Q: What does r2SCAN+U give for NaSr2PuO6 (P21/c)?
A: The ΔH_f is -2.78 eV per atom.

Q: What does r2SCAN+rVV10 give for La₃SiBr₃ (I4₁32)?
A: The La-5d N(E_F) per eV per La atom is 0.73, the La-4f N(E_F) per eV per La atom is 0.094, the Si-3p N(E_F) per eV per Si atom is 0.064 and the Br-4p N(E_F) per eV per Br atom is 0.029.